Simulation summary

Formula & Symmetry & Functional & Remark & Highest zone-center phonon frequency [cm⁻¹] \\
\hline
CsGeBiCl6 & P312, no. 149 & HSE06 & without LO-TO splitting & 246 \\
americium triiodide & P63/m, no. 176 & PBEsol & without LO-TO splitting & 109 \\
ordered Hf0.25Zr0.75S2 & P-4m2, no. 115 & MACE-MPA-0+D3(BJ) (machine-learned potential) & without LO-TO splitting & 339 \\
C7H5As & Pc, no. 7 & rVV10 & without LO-TO splitting & 3329 \\